| Crystal | Space group | Functional | Remark | Mean atomic volume [Å³/atom] |
|---|---|---|---|---|
| Mg4TaAg5 | No. 123 | TM | doubtful: it relaxed to a cell whose proportions differ from the given one's by over 8% | 17.5 |
| LaMnTiGe2 | I-4m2 | DFT (LDA) | - | 18.1 |
| Y2VCo2 | No. 71 | DFT (r2SCAN) | - | 18.2 |
| NaCl-type neptunium bismuthide | - | DFT (r2SCAN) | - | 33.0 |